First-principles data

| compound | symmetry | theory | mean distance from Ru to its 6 nearest neighbours [Å] |
|---|---|---|---|
| IrO8Ru3 | P2/m, no. 10 | DFT (r2SCAN) | 1.972 |